crystal & space group & functional & result \\
\hline
monoclinic IrPd8Pt2 & C2/m & r2SCAN & volume 14.9 Å3/atom \\
trigonal ordered Cs0.5Na0.5OsO4 & P-3m1 & r2SCAN & n-type DOS effective mass 11 m0; CB effective density of states at 300 K 8.8e+20 per cm³; separation between the lowest conduction band and the next one of the same spin 0.09 eV; hole effective mass mh* 28 m0; DOS effective mass m*_DOS (holes) 15 m0; hole effective density of states (Nv) at 300 K 1.5e+21 per cm³ \\